Computed values

Compound	Case	Theory	Remark	Result
the reaction CpH* → (Cp)* + H* on Sc/Si-terminated ScSi(010) (axes c < a < b)	-	r2SCAN+rVV10//rev-vdW-DF2	the same calculation in rev-vdW-DF2 missed its lab check	activation barrier from the adsorbed reactant 0.25 eV; energy of the transition state relative to the gas-phase reactant -1.24 eV
loss of one Cl atom from adsorbed SiClCH₃ to the surface, forming SiCH₃* and Cl*, on Si-terminated CoSi₂(111)	-	optB88-vdW//rev-vdW-DF2	the same calculation in rev-vdW-DF2 missed its lab check	activation barrier from the adsorbed reactant 0.72 eV
reaction HMe-amd* → Me-amd* + H* on Ru/Si-terminated CsCl-type RuSi(110)	HMe-amd: N,N'-dimethylacetamidine, Me-amd: N,N'-dimethylacetamidinate	RPBE//rev-vdW-DF2	-	activation barrier from the adsorbed reactant 0.84 eV; energy of the transition state relative to the gas-phase reactant 0.68 eV
CH₃CHC(O)CHCHCHCH* → CH₃CHC(O)CHCHCHC* + H* on Rh(111)	-	rev-vdW-DF2	this method missed its lab check	activation barrier from the adsorbed reactant 0.41 eV